Computed values

formula  symmetry  system  functional  remark  result
HfZr2TaSe8  No. 12  P(Se) center (site 4 of 4), 1/16 substitution  mBEEF  doubtful: it includes the strain energy of another functional's geometry  substitutional energy 1.9 eV
TiNbCN  No. 12  -  MACE-MPA-0 (machine-learned potential)  -  B_0 287 GPa
AgZn2AlTe4  No. 121  -  HSE  -  theoretical widest band gap in the vicinity of the Fermi level 2.001 eV; theoretical E_LUMO − E_HOMO 2.001 eV
Pt5Ni4  No. 12  (100) face, slab thickness = 8.0 Å  GGA-PBEsol  -  surface energy per unit area 2.3 J/m^2
MnAgIn2Se4  No. 121  P(Se) center, 1/16 substitution  HSE  -  cell spin magnetic moment 19.17 μ_B; highest spin moment of any atom 4.463 μ_B
La2Pd4AgSi3  No. 115  Sb(Si) center (4-fold site), 1/12 substitution  r²SCAN  -  substitutional energy -0.7 eV
Sc3NiZn2  No. 123  (110) face, slab thickness = 6.8 Å  r²SCAN  -  DOS near E_F (about ±0.2 eV) 0.940 states/eV per atom
CdSnHg2Se4  No. 31  (110) face, slab thickness = 11.4 Å  HSE  -  theoretical minimum direct energy gap 1.681 eV
Tl4InBr5  I4/m  (100) surface, 10.3 Å film  HSE  -  E_vac − E_VBM 5.7 eV
Cu3IrIn8  No. 221  -  r²SCAN  -  V/N 21 Å3/atom
Sn3GeTe4  No. 38  -  r2SCAN+rVV10  -  DOS near E_F (about ±0.4 eV) 0.246 states/eV per atom; GeTe–SnTe mixing energy (I4/mmm endmembers as reference) 10.17 meV atom⁻¹
BaIrP  Cmce  -  GGA-PBEsol  -  ΔH_f -1.0 eV/atom
Ge2Te3  No. 166  (11-20) face, slab thickness = 10.1 Å  GGA-PBEsol  -  DOS near E_F (about ±0.2 eV) 0.439 states/eV per atom
ZrCuAl  P-6m2  (11-20) surface, 6.3 Å film  HSE  -  DOS near E_F (about ±0.4 eV) 0.606 states/eV per atom
Ca3ZnMnO6  R-3c  Ga substituting for Zn, 1 in 4  r²SCAN  not the ground state; doubtful: the run may have ended in a false, metastable or unconverged electronic or spin state  cell spin magnetic moment 11 μ_B; highest spin moment of any atom 2.453 μ_B
InTaO3  No. 12  (100) face, slab thickness = 9.5 Å  HSE  -  EA 4.1 eV
H2MnP2O7  No. 15  As(P) center, 1/8 substitution  HSE  doubtful: it includes the strain energy of another functional's geometry  substitutional energy 4.0 eV
Ca2Ag  No. 139  (100) face, slab thickness = 3.7 Å  HISS  -  theoretical band gap E_g 0.0 eV
HgZnSTe  I212121  neutral Hg vacancy, 32-atom cell  HISS  -  theoretical widest band gap in the vicinity of the Fermi level 1.839 eV; theoretical E_LUMO − E_HOMO 1.839 eV
MgAl2GeO6  C2/c  In substituting for Mg, 1 in 4  r²SCAN  -  cell spin magnetic moment 1 μ_B; highest spin moment of any atom 0.316 μ_B
MgSiO3 post-perovskite  No. 63  (110) face, slab thickness = 7.7 Å  PBEsol+D3(BJ)  -  E_vac − E_VBM 5.8 eV
MnRh2Ga4  No. 123  Ga(Rh)^{×} center (site 1 of 2), supercell size: 28 atoms  r²SCAN  -  DOS near E_F (about ±0.4 eV) 0.370 states/eV per atom; cell spin magnetic moment 0.004 μ_B; highest spin moment of any atom 3.631 μ_B
Rh3CuAl4  Pmmm  neutral Al-on-Rh antisite (site 1 of 2), 32-atom cell, from the pure elements  r²SCAN  -  E_form 2.5 eV
Ti6V6Mn2Cu  No. 69  -  PET-OMat-S (machine-learned potential)  -  S-wave velocity of the polycrystalline material 2.425 km/s; Debye temperature Θ_D from the average sound velocity 336.6 K